Task: estimate the PBEsol on HSE06 geometries result for a vacant La site (Va<sub>La</sub>) in A-type lanthanum sesquioxide (charge 0, spin 1/2, about C1 symmetry, nucleus: O with 1 O at 1.33 Å and 2 La at 2.63 to 2.84 Å, part of the defect and with the most spin) (remark: a lower, rearranged state exists; the state is in doubt).
Answer: isotropic ¹⁷O hyperfine coupling a -17.2 MHz, axial ¹⁷O hyperfine coupling b (A∥ = a + 2b) -80.4 MHz, quadrupole coupling eQVzz/h of ¹⁷O 15.1 MHz and net spin on the atom (in its Voronoi cell) 0.484 electrons

Q: What does r2SCAN on HSE06 geometries give for Mg on Ga's site next to a vacancy of O in beta-Ga2O3 [C2/m] (charge 0, spin 1/2, on the O site with 3 Ga at a mean 1.91 Å and the Ga site with 6 O at a mean 2.00 Å, about C1 symmetry, nucleus: O with 3 Ga at 1.85 to 1.91 Å, 3.47 Å from the atom with the most spin) (remark: this charge is never the stable one; in a test radical the isotropic part was over 25% off the all-electron value)?
A: The isotropic ¹⁷O hyperfine coupling a is -17.4 MHz and the axial ¹⁷O hyperfine coupling b (A∥ = a + 2b) is -2.23 MHz.

Q: What does DD-PBE0 on HSE06 geometries give for N on O's site next to interstitial H in anatase TiO2 [I41/amd] (charge +1, spin 1/2, about Cs symmetry, nucleus: O with 3 Ti at 1.83 to 2.01 Å, 4.28 Å from the atom with the most spin) (remark: this charge is never the stable one)?
A: The isotropic ¹⁷O hyperfine coupling a is -2.46 MHz, the axial ¹⁷O hyperfine coupling b (A∥ = a + 2b) is -3.19 MHz, the quadrupole coupling eQVzz/h of ¹⁷O is 1.43 MHz and the net spin on the atom (in its Voronoi cell) is 0.018 electrons.

Task: estimate the PBEsol on HSE06 geometries result for Cu on Zr's site in monoclinic ZrO2 [P21/c] (charge +2, spin 3/2, about C1 symmetry, nucleus: O with 2 Zr at 2.08 to 2.11 Å and 1 O at 2.28 Å, 2.73 Å from the atom with the most spin) (remark: a lower, rearranged state exists; the ground state is unsure).
Answer: isotropic ¹⁷O hyperfine coupling a -8.99 MHz, axial ¹⁷O hyperfine coupling b (A∥ = a + 2b) -29.3 MHz, quadrupole coupling eQVzz/h of ¹⁷O -8.58 MHz and net spin on the atom (in its Voronoi cell) 0.621 electrons